DFT-HSE06 run on substitutional carbon defect (C_Si) near the SiO2-on-SiC interface (4H polytype, (1-100) plane), z = 2.7 Å into a-SiO2 (z = 0 at interface 1), bonding neighbors: 4 O (remark: one site in one model; shallow levels aren't counted) finished: stable charge state across the 4H-SiC band gap = 0.00 e